Relaxed structures from a DFT study of Cr at the coincidence interface of Ru(0001) with O-terminated α-quartz SiO2(0001)

They can include metastable forms and reference structures, such as a clean host or a free molecule. Learned potentials proposed many of the starting structures, and made any amorphous part.

A periodic cell (CrO48Ru90Si20, net moment 1.3 μB), relaxed in r2SCAN with the first 25 atoms held:
159
Lattice="9.4652 2.342 0 -6.7608 7.0261 0 0.3336 -0.0335 25.4261" pbc="T T T"
Si 2.09 1.326 21.896
Si 6.592 3.058 21.914
Si 3.557 6.033 21.892
Si -1.089 5.077 21.99
O 6.552 4.449 22.728
O 3.452 4.636 22.679
O 1.813 2.608 22.83
O -4.709 7.048 22.891
O 6.249 1.89 23.028
O -1.665 6.231 23.013
O 3.222 7.204 22.991
O -0.812 3.856 23.058
Ru -3.401 7.061 24.588
Ru -0.599 7.055 24.646
Ru 7.449 2.318 24.739
Ru -0.624 2.4 24.715
Ru 2.076 2.408 24.726
Ru 4.856 2.367 24.683
Ru -1.95 4.682 24.677
Ru 0.694 4.678 24.705
Ru 3.458 4.68 24.659
Ru 6.185 4.686 24.655
Ru 2.101 7.044 24.679
Ru -5.979 7.071 24.673
Ru 4.692 7.06 24.674
Ru 1.763 0.833 1.29
Ru -2.319 3.179 1.303
Ru 0.401 3.177 1.324
Ru 3.114 3.181 1.306
Ru 5.805 3.202 1.318
Ru 8.521 3.176 1.297
Ru -3.663 5.539 1.265
Ru -0.961 5.541 1.285
Ru 1.75 5.519 1.279
Ru 4.461 5.525 1.281
Ru -2.301 7.859 1.279
Ru 0.398 7.863 1.329
Ru 3.086 7.872 1.311
Ru -0.957 2.405 3.447
Ru 1.761 2.405 3.433
Ru 4.451 2.404 3.436
Ru 7.165 2.413 3.447
Ru 3.104 4.748 3.438
Ru -2.318 4.75 3.419
Ru 0.404 4.755 3.438
Ru 5.796 4.757 3.436
Ru -6.361 7.097 3.439
Ru -3.652 7.091 3.432
Ru -0.954 7.091 3.435
Ru 1.749 7.082 3.434
Ru 4.459 7.087 3.428
Ru 1.758 0.843 5.579
Ru -2.31 3.19 5.577
Ru 0.401 3.19 5.576
Ru 3.107 3.191 5.583
Ru 5.803 3.187 5.587
Ru 8.513 3.184 5.57
Ru -3.663 5.533 5.571
Ru -0.954 5.53 5.572
Ru 1.751 5.528 5.578
Ru 4.455 5.533 5.576
Ru -2.306 7.872 5.571
Ru 0.396 7.869 5.581
Ru 3.105 7.872 5.583
Ru 0.413 0.076 7.714
Ru -0.959 2.41 7.698
Ru 1.757 2.403 7.701
Ru 4.459 2.401 7.735
Ru 7.155 2.408 7.715
Ru -2.302 4.747 7.698
Ru 3.11 4.749 7.719
Ru 5.802 4.741 7.718
Ru 0.393 4.754 7.721
Ru -3.649 7.096 7.724
Ru -0.962 7.099 7.713
Ru 1.745 7.096 7.704
Ru 4.458 7.084 7.719
Ru -2.305 3.179 9.827
Ru 0.386 3.187 9.818
Ru 8.511 3.196 9.822
Ru 1.758 5.524 9.845
Ru 3.107 7.862 9.813
Ru 1.792 0.835 9.873
Ru 3.11 3.206 9.863
Ru 5.801 3.17 9.888
Ru -3.649 5.549 9.854
Ru 4.441 5.514 9.869
Ru -0.945 5.556 9.851
Ru -2.31 7.861 9.899
Ru 0.376 7.859 9.859
Ru 0.356 0.034 11.818
Ru -0.936 2.415 11.87
Ru 1.721 2.425 11.857
Ru 7.257 2.428 11.895
Ru 4.438 2.521 11.943
Ru -2.303 4.664 11.862
Cr 0.41 4.711 11.88
Ru 5.816 4.807 11.904
Ru 1.715 7.11 11.851
Ru 4.447 7.145 11.857
Ru 3.026 4.713 11.96
Ru -3.714 6.982 12.048
Ru -0.849 7.043 12.005
O -2.237 7.979 13.382
O 1.448 4.509 13.505
O 8.859 2.159 13.587
O -3.037 3.652 13.559
O -4.552 5.76 13.717
O 0.45 6.887 13.653
O -0.794 2.395 13.836
O 3.882 3.332 13.78
Si -0.334 1.063 14.612
Si 4.473 2.1 14.636
Si -3.713 4.684 14.62
Si 1.046 5.69 14.582
O 1.214 1.278 15.055
O 5.945 2.506 15.139
O 2.31 6.302 15.361
O -2.545 5.423 15.459
O 0.035 5.068 15.663
O 4.872 6.163 15.661
O 3.631 1.548 15.886
O 8.368 3.004 15.983
Si 2.102 1.337 16.398
Si 6.89 2.579 16.449
Si 3.473 6.036 16.443
Si -1.355 4.993 16.471
O -1.567 3.502 17.043
O 3.289 4.567 17.077
O 0.082 8.148 17.124
O -4.793 6.996 17.227
O 1.681 2.555 17.378
O 6.439 3.693 17.532
O -1.343 6.018 17.713
O 3.411 7.092 17.653
Si -2.246 2.605 18.206
Si 2.385 3.78 18.165
Si -0.712 7.378 18.299
Si -5.5 6.085 18.36
O 1.255 4.727 18.838
O 4.843 1.23 18.889
O 6.102 5.802 18.986
O 2.665 9.116 19.023
O -1.113 2.119 19.253
O 3.311 3.274 19.372
O -4.368 5.793 19.485
O 0.353 7.087 19.472
Si 4.309 2.216 20.047
Si 1.158 5.816 20.04
Si -0.421 0.91 20.077
Si -3.57 4.553 20.152
O 2.625 6.198 20.572
O 0.964 1.372 20.741
O 5.528 3.028 20.707
O -2.123 4.94 20.764
O 3.539 1.361 21.176
O 8.044 2.752 21.247
O 0.36 5.311 21.345
O 5.052 6.309 21.375

A periodic cell (CrO48Ru90Si20, net moment 1.5 μB), relaxed in r2SCAN with the first 25 atoms held:
159
Lattice="9.4652 2.342 0 -6.7608 7.0261 0 0.3336 -0.0335 25.4261" pbc="T T T"
Si 2.09 1.326 21.896
Si 6.592 3.058 21.914
Si 3.557 6.033 21.892
Si -1.089 5.077 21.99
O 6.552 4.449 22.728
O 3.452 4.636 22.679
O 1.813 2.608 22.83
O -4.709 7.048 22.891
O 6.249 1.89 23.028
O -1.665 6.231 23.013
O 3.222 7.204 22.991
O -0.812 3.856 23.058
Ru -3.401 7.061 24.588
Ru -0.599 7.055 24.646
Ru 7.449 2.318 24.739
Ru -0.624 2.4 24.715
Ru 2.076 2.408 24.726
Ru 4.856 2.367 24.683
Ru -1.95 4.682 24.677
Ru 0.694 4.678 24.705
Ru 3.458 4.68 24.659
Ru 6.185 4.686 24.655
Ru 2.101 7.044 24.679
Ru -5.979 7.071 24.673
Ru 4.692 7.06 24.674
Ru 1.76 0.834 1.29
Ru -2.32 3.179 1.3
Ru 0.398 3.176 1.323
Ru 3.114 3.18 1.306
Ru 5.804 3.203 1.318
Ru 8.52 3.178 1.295
Ru -3.664 5.54 1.264
Ru -0.963 5.541 1.287
Ru 1.75 5.52 1.28
Ru 4.459 5.526 1.281
Ru -2.303 7.859 1.278
Ru 0.397 7.864 1.329
Ru 3.085 7.872 1.312
Ru 1.756 2.404 3.431
Ru 4.448 2.405 3.435
Ru 7.162 2.416 3.444
Ru 3.101 4.748 3.439
Ru -2.32 4.752 3.418
Ru 0.4 4.755 3.425
Ru 5.794 4.756 3.432
Ru -6.363 7.099 3.436
Ru -3.656 7.092 3.432
Ru -0.96 7.093 3.436
Ru 1.746 7.083 3.435
Ru 4.457 7.089 3.427
Ru -0.96 2.405 3.458
Ru 1.752 0.846 5.589
Ru -2.314 3.191 5.568
Ru 0.395 3.191 5.574
Ru 3.103 3.191 5.573
Ru 5.798 3.189 5.595
Ru 8.509 3.187 5.57
Ru -3.667 5.536 5.57
Ru -0.96 5.532 5.582
Ru 1.747 5.531 5.574
Ru 4.447 5.535 5.573
Ru -2.312 7.873 5.572
Ru 0.39 7.87 5.57
Ru 3.1 7.871 5.582
Ru 0.405 0.074 7.701
Ru -0.962 2.411 7.711
Ru 1.745 2.404 7.702
Ru 4.454 2.402 7.736
Ru 7.149 2.412 7.705
Ru 5.793 4.742 7.702
Ru -2.306 4.754 7.699
Ru 0.384 4.756 7.7
Ru 3.105 4.753 7.725
Ru -3.655 7.101 7.728
Ru -0.973 7.102 7.721
Ru 1.739 7.1 7.712
Ru 4.454 7.086 7.718
Ru -2.31 3.173 9.813
Ru 0.368 3.165 9.815
Ru 8.499 3.211 9.812
Ru 1.761 5.531 9.827
Ru 3.094 7.862 9.81
Ru 1.777 0.841 9.87
Ru 3.111 3.202 9.858
Ru 5.801 3.178 9.889
Ru 4.439 5.52 9.864
Ru -3.659 5.551 9.855
Ru -0.97 5.554 9.856
Ru -2.321 7.866 9.905
Ru 0.366 7.87 9.852
Ru 0.348 0.04 11.811
Ru 0.417 4.716 11.804
Ru 1.695 7.102 11.844
Ru 1.71 2.417 11.858
Ru 7.251 2.45 11.895
Ru 4.434 2.535 11.95
Ru -2.3 4.655 11.858
Ru 3.017 4.73 11.941
Ru 5.818 4.805 11.903
Ru 4.439 7.149 11.853
Cr -0.94 2.436 12.024
Ru -3.734 6.989 12.049
Ru -0.859 7.05 12.01
O -2.239 7.975 13.376
O 8.869 2.168 13.591
O -3.006 3.625 13.565
O 1.534 4.529 13.567
O -4.545 5.729 13.705
O 0.467 6.913 13.651
O -0.717 2.399 13.841
O 3.917 3.327 13.793
Si -0.297 1.055 14.623
Si 4.499 2.09 14.642
Si -3.705 4.657 14.614
Si 1.062 5.72 14.594
O 1.252 1.242 15.064
O 5.979 2.48 15.133
O 2.293 6.362 15.406
O -2.556 5.415 15.462
O 4.865 6.141 15.643
O 0.028 5.095 15.652
O 3.663 1.545 15.9
O 8.39 3.014 15.99
Si 2.133 1.332 16.41
Si 6.912 2.582 16.451
Si -1.354 5.005 16.468
Si 3.476 6.049 16.451
O -1.553 3.515 17.047
O 3.282 4.576 17.074
O 0.105 8.159 17.144
O -4.758 7.003 17.256
O 1.691 2.558 17.372
O 6.445 3.707 17.516
O -1.345 6.035 17.707
O 3.454 7.093 17.67
Si -2.242 2.614 18.201
Si 2.384 3.786 18.163
Si -0.708 7.387 18.303
Si -5.48 6.093 18.378
O 1.251 4.728 18.839
O 4.846 1.241 18.888
O 6.104 5.81 18.98
O 2.673 9.118 19.023
O -1.115 2.118 19.252
O 3.31 3.281 19.371
O -4.361 5.804 19.514
O 0.348 7.085 19.483
Si 4.307 2.223 20.047
Si 1.157 5.815 20.043
Si -0.421 0.912 20.076
Si -3.567 4.55 20.157
O 2.625 6.198 20.572
O 0.962 1.376 20.744
O 5.526 3.033 20.709
O -2.118 4.932 20.764
O 3.538 1.365 21.175
O 8.043 2.751 21.244
O 0.363 5.309 21.351
O 5.054 6.3 21.376

A periodic cell (CrO48Ru90Si20, net moment 2.3 μB), relaxed in r2SCAN with the first 25 atoms held:
159
Lattice="9.4652 2.342 0 -6.7608 7.0261 0 0.3336 -0.0335 25.4261" pbc="T T T"
Si 2.09 1.326 21.896
Si 6.592 3.058 21.914
Si 3.557 6.033 21.892
Si -1.089 5.077 21.99
O 6.552 4.449 22.728
O 3.452 4.636 22.679
O 1.813 2.608 22.83
O -4.709 7.048 22.891
O 6.249 1.89 23.028
O -1.665 6.231 23.013
O 3.222 7.204 22.991
O -0.812 3.856 23.058
Ru -3.401 7.061 24.588
Ru -0.599 7.055 24.646
Ru 7.449 2.318 24.739
Ru -0.624 2.4 24.715
Ru 2.076 2.408 24.726
Ru 4.856 2.367 24.683
Ru -1.95 4.682 24.677
Ru 0.694 4.678 24.705
Ru 3.458 4.68 24.659
Ru 6.185 4.686 24.655
Ru 2.101 7.044 24.679
Ru -5.979 7.071 24.673
Ru 4.692 7.06 24.674
Ru 1.762 0.842 1.285
Ru -2.32 3.186 1.301
Ru 0.4 3.183 1.32
Ru 3.113 3.187 1.301
Ru 5.806 3.21 1.315
Ru 8.522 3.183 1.295
Ru -3.661 5.546 1.262
Ru -0.962 5.55 1.284
Ru 1.751 5.526 1.278
Ru 4.461 5.533 1.28
Ru -2.302 7.868 1.277
Ru 0.398 7.87 1.327
Ru 3.085 7.879 1.308
Ru 0.4 0.09 3.43
Ru -0.956 2.42 3.441
Ru 1.759 2.422 3.441
Ru 4.449 2.42 3.423
Ru 7.166 2.432 3.443
Ru -2.319 4.77 3.415
Ru 0.405 4.771 3.419
Ru 3.103 4.767 3.428
Ru 5.797 4.772 3.431
Ru -3.652 7.108 3.421
Ru -0.959 7.109 3.431
Ru 1.748 7.099 3.433
Ru 4.459 7.106 3.421
Ru 1.759 0.869 5.569
Ru -2.311 3.219 5.562
Ru 0.4 3.215 5.565
Ru 3.105 3.217 5.564
Ru 5.806 3.214 5.573
Ru 8.516 3.212 5.58
Ru -3.659 5.564 5.565
Ru -0.96 5.561 5.568
Ru 1.75 5.555 5.58
Ru 4.458 5.564 5.563
Ru -2.309 7.898 5.583
Ru 0.393 7.898 5.566
Ru 3.105 7.897 5.575
Ru 0.417 0.113 7.697
Ru -0.954 2.447 7.69
Ru 1.754 2.44 7.697
Ru 4.457 2.442 7.705
Ru 7.148 2.445 7.703
Ru -2.302 4.792 7.704
Ru 0.386 4.788 7.691
Ru 3.116 4.791 7.692
Ru 5.808 4.769 7.704
Ru -3.651 7.134 7.731
Ru -0.968 7.129 7.715
Ru 1.739 7.14 7.696
Ru 4.465 7.122 7.708
Ru -2.317 3.22 9.809
Ru 0.429 3.196 9.784
Ru 3.061 3.232 9.794
Ru 8.511 3.239 9.808
Ru 4.474 5.544 9.842
Ru 1.768 5.578 9.786
Ru 0.369 7.914 9.835
Ru 3.104 7.891 9.784
Ru 1.799 0.922 9.862
Ru 5.806 3.204 9.874
Ru -3.665 5.585 9.86
Ru -0.979 5.606 9.863
Ru -2.327 7.909 9.916
Ru 0.374 0.062 11.788
Ru -0.889 2.449 11.818
Ru 0.457 4.781 11.766
Ru 3.059 4.84 11.849
Ru 1.71 7.149 11.818
Ru 4.411 7.142 11.842
Ru 4.264 2.533 11.861
Ru 7.258 2.489 11.888
Ru -2.319 4.692 11.863
Ru 5.874 4.812 11.9
Ru -3.66 7.02 12.098
Ru -0.876 7.07 12.052
Cr 1.594 2.633 13.064
O 8.817 2.199 13.563
O -2.933 3.565 13.613
O 1.579 4.531 13.619
O 0.528 6.907 13.624
O -2.182 7.465 13.645
O -4.59 5.613 13.701
O -0.269 2.436 13.796
O 3.445 2.715 13.799
Si -0.293 1.018 14.625
Si -3.767 4.541 14.621
Si 1.013 5.721 14.62
Si 4.388 1.712 14.666
O 5.749 2.492 15.079
O 1.23 1.065 15.186
O -0.116 5.059 15.544
O 2.172 6.353 15.534
O -2.726 5.306 15.589
O 4.741 5.985 15.571
O 8.188 3.135 15.869
O 3.655 1.299 16.046
Si 6.738 2.622 16.36
Si 2.121 1.15 16.535
Si -1.427 4.958 16.476
Si 3.412 5.931 16.475
O 3.168 4.43 17.008
O -1.538 3.471 17.086
O 0.022 8.196 17.058
O -4.836 6.809 17.314
O 1.673 2.386 17.478
O 6.326 3.725 17.469
O -1.33 6.016 17.682
O 3.472 6.893 17.763
Si 2.353 3.677 18.186
Si 7.197 4.891 18.197
Si -0.693 7.375 18.256
Si 3.944 8.266 18.462
O 4.874 1.186 18.923
O 1.239 4.631 18.875
O 6.116 5.749 19.02
O 2.647 8.973 19.099
O -1.139 1.973 19.196
O 3.351 3.253 19.361
O 0.429 7.055 19.365
O -4.37 5.728 19.575
Si 1.172 5.787 20.02
Si -0.419 0.833 20.088
Si 4.331 2.193 20.055
Si -3.551 4.487 20.195
O 2.641 6.171 20.557
O 0.968 1.345 20.725
O 5.548 3.022 20.693
O -2.1 4.894 20.761
O 3.545 1.361 21.185
O 8.055 2.732 21.283
O 0.35 5.362 21.339
O 5.073 6.26 21.419

A periodic cell (CrO48Ru91Si20, net moment 2.8 μB), relaxed in r2SCAN with the first 25 atoms held:
160
Lattice="9.4652 2.342 0 -6.7608 7.0261 0 0.3336 -0.0335 25.4261" pbc="T T T"
Si 2.09 1.326 21.896
Si 6.592 3.058 21.914
Si 3.557 6.033 21.892
Si -1.089 5.077 21.99
O 6.552 4.449 22.728
O 3.452 4.636 22.679
O 1.813 2.608 22.83
O -4.709 7.048 22.891
O 6.249 1.89 23.028
O -1.665 6.231 23.013
O 3.222 7.204 22.991
O -0.812 3.856 23.058
Ru -3.401 7.061 24.588
Ru -0.599 7.055 24.646
Ru 7.449 2.318 24.739
Ru -0.624 2.4 24.715
Ru 2.076 2.408 24.726
Ru 4.856 2.367 24.683
Ru -1.95 4.682 24.677
Ru 0.694 4.678 24.705
Ru 3.458 4.68 24.659
Ru 6.185 4.686 24.655
Ru 2.101 7.044 24.679
Ru -5.979 7.071 24.673
Ru 4.692 7.06 24.674
Ru 1.763 0.836 1.285
Ru -2.319 3.181 1.297
Ru 0.402 3.179 1.321
Ru 3.116 3.183 1.302
Ru 5.807 3.205 1.313
Ru 8.523 3.178 1.292
Ru -3.661 5.541 1.258
Ru -0.961 5.544 1.282
Ru 1.753 5.521 1.275
Ru 4.462 5.527 1.276
Ru -2.301 7.861 1.274
Ru 0.4 7.865 1.323
Ru 3.087 7.874 1.306
Ru -0.954 2.409 3.439
Ru 1.763 2.409 3.424
Ru 4.454 2.408 3.422
Ru 7.168 2.42 3.436
Ru -2.315 4.756 3.41
Ru 0.407 4.759 3.418
Ru 3.107 4.754 3.429
Ru 5.799 4.762 3.427
Ru -6.358 7.101 3.428
Ru -3.65 7.095 3.421
Ru -0.954 7.096 3.425
Ru 1.752 7.087 3.427
Ru 4.462 7.093 3.416
Ru 1.762 0.849 5.563
Ru -2.304 3.199 5.558
Ru 0.404 3.198 5.563
Ru 3.112 3.198 5.563
Ru 5.812 3.197 5.571
Ru 8.52 3.193 5.558
Ru -3.654 5.54 5.558
Ru -0.951 5.539 5.561
Ru 1.756 5.536 5.562
Ru 4.462 5.542 5.562
Ru -2.301 7.879 5.555
Ru 0.4 7.877 5.557
Ru 3.11 7.877 5.569
Ru 0.411 0.078 7.686
Ru -0.952 2.419 7.688
Ru 1.761 2.415 7.678
Ru 4.475 2.413 7.697
Ru 7.166 2.422 7.691
Ru -2.29 4.762 7.699
Ru 0.396 4.77 7.691
Ru 3.121 4.771 7.696
Ru 5.813 4.755 7.702
Ru -3.633 7.099 7.7
Ru -0.956 7.104 7.699
Ru 1.752 7.11 7.693
Ru 4.471 7.101 7.7
Ru 1.795 0.831 9.797
Ru -2.302 3.187 9.824
Ru 0.397 3.196 9.78
Ru 3.13 3.217 9.793
Ru 8.524 3.217 9.808
Ru 1.775 5.55 9.799
Ru 4.466 5.536 9.848
Ru -3.636 5.552 9.846
Ru 0.379 7.886 9.834
Ru 3.107 7.872 9.8
Ru 5.813 3.195 9.863
Ru -0.964 5.577 9.865
Ru -2.306 7.885 9.874
Ru 0.378 0.066 11.795
Ru 1.757 2.417 11.765
Ru 0.461 4.76 11.789
Ru 1.713 7.125 11.825
Ru 4.455 7.161 11.84
Ru -0.897 2.444 11.876
Ru 4.425 2.471 11.875
Ru 7.258 2.462 11.868
Ru -2.307 4.666 11.873
Ru 3.083 4.755 11.869
Ru 5.822 4.807 11.909
Ru -3.681 7.049 12.026
Ru -0.882 7.116 12.018
O 4.456 1.041 13.46
O 8.868 2.196 13.589
O -3.016 3.566 13.605
O 1.417 4.794 13.675
O -4.577 5.683 13.713
O 0.354 7.119 13.722
O -0.516 2.475 14.017
Cr 1.434 2.96 14.172
O 3.309 3.203 14.404
Si -3.784 4.585 14.621
Si -0.363 0.996 14.683
Si 0.922 5.984 14.702
Si 4.323 2.035 14.793
O 1.232 1.205 15.189
O 5.773 2.624 15.196
O -2.672 5.325 15.537
O 4.728 6.085 15.626
O 2.166 6.538 15.554
O -0.067 5.193 15.704
O 8.275 2.956 15.998
O 3.7 1.212 16.06
Si 6.773 2.58 16.463
Si -1.445 4.978 16.517
Si 3.375 6.012 16.489
Si 2.167 1.141 16.559
O 3.098 4.506 16.998
O -1.533 3.458 17.06
O -0.052 8.118 17.073
O -4.905 6.783 17.255
O 1.735 2.385 17.496
O 6.409 3.68 17.587
O -1.452 5.979 17.779
O 3.431 6.902 17.83
Si -2.239 2.583 18.232
Si 2.355 3.719 18.196
Si -0.767 7.34 18.3
Si 3.908 8.292 18.474
O 4.823 1.206 18.928
O 1.214 4.63 18.892
O 6.124 5.815 18.988
O 2.616 9.035 19.079
O -1.105 2.076 19.262
O 3.375 3.32 19.36
O 0.374 7.044 19.396
O -4.388 5.781 19.574
Si 1.157 5.791 20.036
Si -0.42 0.876 20.102
Si 4.322 2.231 20.061
Si -3.559 4.532 20.182
O 2.625 6.186 20.564
O 0.983 1.348 20.718
O 5.562 3.032 20.683
O -2.11 4.928 20.761
O 3.544 1.394 21.19
O 8.059 2.744 21.285
O 0.356 5.346 21.355
O 5.063 6.268 21.387

A slab (CrO48Ru90Si20, net moment 0.5 μB), relaxed in r2SCAN with the first 25 atoms held:
159
Lattice="9.4652 2.342 0 -6.7608 7.0261 0 0 0 37.14" pbc="T T F"
Si 2.09 1.326 15.209
Si 6.592 3.058 15.228
Si 3.557 6.033 15.206
Si -1.089 5.077 15.303
O 6.552 4.449 16.041
O 3.452 4.636 15.992
O 1.813 2.608 16.143
O -4.709 7.048 16.205
O 6.249 1.89 16.342
O -1.665 6.231 16.326
O 3.222 7.204 16.305
O -0.812 3.856 16.372
Ru -3.401 7.061 17.901
Ru -0.624 2.4 18.028
Ru 2.076 2.408 18.04
Ru 4.856 2.367 17.996
Ru -1.95 4.682 17.99
Ru 0.694 4.678 18.018
Ru 3.458 4.68 17.973
Ru 6.185 4.686 17.969
Ru 2.101 7.044 17.993
Ru -5.979 7.071 17.987
Ru -0.599 7.055 17.959
Ru 4.692 7.06 17.988
Ru 7.449 2.318 18.052
O -1.026 1.631 6.494
O 3.567 2.668 6.601
O -4.174 4.887 6.57
O 0.578 6.06 6.557
O -0.002 7.234 7.497
O -1.49 2.721 7.587
O 3.102 3.803 7.645
O -4.783 6.005 7.561
Si -0.611 1.429 8.044
Si 4.045 2.576 8.145
Si -3.844 4.816 8.15
Si 0.9 6.046 8.142
O 0.888 1.581 8.556
O 5.558 2.833 8.573
O -2.418 5.201 8.748
O 2.344 6.384 8.729
O 8.15 2.682 8.993
O 4.934 6.063 9.121
O 3.421 1.505 9.177
O 0.187 5.011 9.154
Si 6.695 2.539 9.673
Si 1.921 1.339 9.765
Si -1.274 4.87 9.83
Si 3.469 5.97 9.803
O -0.181 8.071 10.274
O -1.435 3.368 10.401
O 3.211 4.479 10.376
O -4.976 6.908 10.441
O 1.65 2.445 10.916
O 6.556 3.591 10.896
O -1.414 5.909 11.068
O 3.397 6.968 11.07
Si 2.361 3.744 11.549
Si -2.2 2.537 11.561
Si -0.809 7.32 11.563
Si -5.544 6.022 11.675
O 1.245 4.711 12.204
O -1.982 8.207 12.212
O 6.137 5.782 12.27
O 2.642 9.063 12.371
O -1.114 2.092 12.665
O 3.357 3.323 12.734
O -4.344 5.785 12.747
O 0.351 7.098 12.671
Si 1.144 5.862 13.34
Si -0.417 0.859 13.432
Si 4.316 2.205 13.368
Si -3.562 4.538 13.433
O 2.6 6.241 13.905
O 0.984 1.334 14.049
O 5.572 2.991 13.991
O -2.129 4.923 14.083
O 3.551 1.375 14.517
O 8.068 2.717 14.623
O 5.039 6.296 14.645
O 0.337 5.391 14.656
Ru -0.61 0.801 20.037
Ru 2.095 0.801 20.028
Ru -1.986 3.144 20.041
Ru 3.447 3.147 20.047
Ru -3.328 5.505 20.004
Ru -0.628 5.506 20.025
Ru 2.084 5.487 20.019
Ru 4.795 5.492 20.02
Ru -1.967 7.826 20.02
Ru 3.419 7.838 20.049
Ru 0.734 3.143 20.063
Ru 6.14 3.17 20.056
Ru 0.733 7.831 20.069
Ru -0.624 2.37 22.186
Ru 2.09 2.37 22.178
Ru 4.783 2.37 22.169
Ru 7.498 2.381 22.188
Ru -1.986 4.718 22.158
Ru 0.739 4.719 22.167
Ru 3.438 4.716 22.176
Ru 6.13 4.724 22.18
Ru 2.083 7.049 22.178
Ru -6.029 7.064 22.181
Ru -3.319 7.057 22.163
Ru -0.624 7.056 22.169
Ru 4.791 7.054 22.165
Ru -0.618 0.812 24.332
Ru 2.087 0.81 24.321
Ru -1.972 3.155 24.317
Ru 0.732 3.155 24.32
Ru 3.437 3.156 24.319
Ru 6.139 3.154 24.322
Ru -3.327 5.498 24.314
Ru -0.623 5.494 24.311
Ru 2.084 5.495 24.32
Ru 4.786 5.499 24.318
Ru -1.973 7.836 24.318
Ru 0.731 7.837 24.317
Ru 3.436 7.835 24.321
Ru -1.971 4.717 26.45
Ru 0.728 4.714 26.449
Ru 6.143 4.716 26.449
Ru -0.621 7.057 26.45
Ru 2.085 7.061 26.449
Ru -0.62 2.362 26.46
Ru 2.082 2.372 26.452
Ru 4.792 2.372 26.452
Ru 7.503 2.38 26.461
Ru 3.437 4.716 26.457
Ru -6.038 7.063 26.459
Ru -3.323 7.056 26.452
Ru 4.787 7.062 26.451
Cr -0.619 0.813 28.627
Ru 2.079 0.816 28.585
Ru -1.972 3.148 28.585
Ru 0.736 3.142 28.586
Ru 3.438 3.152 28.585
Ru 6.151 3.164 28.585
Ru -3.323 5.496 28.59
Ru -0.619 5.497 28.589
Ru 2.081 5.497 28.584
Ru 4.791 5.499 28.584
Ru -1.972 7.839 28.59
Ru 0.738 7.842 28.585
Ru 3.425 7.843 28.587
Ru -0.622 2.345 30.61
Ru 2.091 2.375 30.631
Ru 4.784 2.382 30.63
Ru 7.519 2.389 30.61
Ru -1.976 4.722 30.631
Ru 0.741 4.715 30.63
Ru 3.436 4.718 30.633
Ru 6.139 4.721 30.63
Ru -6.053 7.074 30.61
Ru -3.318 7.062 30.631
Ru -0.622 7.053 30.631
Ru 2.083 7.054 30.629
Ru 4.784 7.051 30.631
